rev-vdW-DF2//r²SCAN+rVV10 predicts that the reaction Si2H6(g) → Si2H5* + H* (dissociative adsorption; Si2H5 goes to the Ge atom and H to the Si atom) at the two atoms of one dimer (bare Si and bare Ge) on clean Si(001)-(2×1) (surface cell area 2.36 nm²) (remark: not checked against measurements) has an E_ads before reaction (negative = bound) of -0.65 eV and a reaction energy ΔE, separated reactants → product of -1.93 eV.
r²SCAN+rVV10 gives the reaction NH3(g) + CH3* → NH2* + CH4(g) (exchange with a surface group; the molecule's H atom bonds to the surface group's C atom, and the rest of the molecule stays on the surface) at a surface Ga atom on otherwise hydrogen-covered In0.25Ga0.75N(0001) surface (3/4 ML H, with an H-terminated Ga neighbour, 1.11 nm² supercell) (remark: not checked against measurements; one random arrangement of the alloy) an E_ads before reaction (negative = bound) of -1.77 eV, a reaction energy from separated reactants to separated products of -0.42 eV, a reaction energy from separated reactants to adsorbed products, before desorption of -0.71 eV and a ΔE_des of the gaseous product of 0.30 eV.
RPBE//r²SCAN+rVV10 gives the ligand transfer O* + SOCl2 → O-SOCl* + Cl*, which hands Cl to a top Si atom (originally bonded to 4 O) on amorphous SiO2 at a free-OH density of 1.4 nm⁻² (surface unit cell of 1.45 nm²) (remark: not checked against measurements; one patch of a glass that a learned potential made; the site is in a strained three-membered ring; the surface is metastable, as it has a lower form) an E_ads before reaction (negative = bound) of 0.12 eV and a ΔE_rxn (separated reactants → product) of -0.14 eV.
r²SCAN+rVV10 predicts that the reaction OH* + EtSH → SEt* + H2O (surface group's replacement) on hydroxylated (111) surface of bixbyite-type In2O3, bearing 3.4 bridging OH groups per square nanometre (surface cell area 1.78 nm²) (remark: not checked against measurements) has an E_ads before reaction (negative = bound) of -0.88 eV, a reaction energy from separated reactants to separated products of -0.68 eV, a reaction energy from separated reactants to adsorbed products, before desorption of -1.48 eV and a ΔE_des of the gaseous product of 0.80 eV.
r²SCAN+rVV10 predicts that the reaction Ga(CH3)3(g) → Ga(CH3)2* + CH3* (dissociative adsorption; Ga(CH3)2 goes to the N rest atom and CH3 to the Ga adatom) at an adatom and the nearest rest atom (bare Ga and bare N) on clean GaN(000-1)-(2×2) with Ga adatoms (surface cell area 1.05 nm²) (remark: not checked against measurements) has an E_ads before reaction (negative = bound) of -2.26 eV and a reaction energy ΔE, separated reactants → product of -3.50 eV.
r²SCAN+rVV10 predicts that the etch step CF4(g) → CF3 (on 1 O and 1 Sr) + F (on 4 Sr and 1 Ti) (CF4 breaking its C-F bond) on bare tetragonal SrTiO3(001), SrO-ended (1.21 nm² cell) (remark: not checked against measurements) has an E_ads before reaction (negative = bound) of -0.30 eV and a ΔE_rxn (separated reactants → product) of -3.35 eV.
HSE06-D3(BJ)//r²SCAN+rVV10 gives the etch step H(g) → H (on its neighbour Ge), with none of the surface's bonds parted (the first reaction of H• near the Ge-Ge back bond of (*Ge)3GeCl) on Ge(111), with one Cl on each top Ge atom (1.25 nm² cell) (remark: not checked against measurements) an E_ads before reaction (negative = bound) of -0.02 eV and a ΔE_rxn (separated reactants → product) of -0.23 eV.
rev-vdW-DF2//r²SCAN+rVV10 predicts that the reaction SiHCl(g) + H* → SiH2Cl* (insertion in a surface bond) at a surface C atom on 4H-SiC(000-1):H (surface cell area 0.98 nm²) (remark: not checked against measurements) has an E_ads before reaction (negative = bound) of -0.39 eV and a reaction energy ΔE, separated reactants → product of -2.34 eV.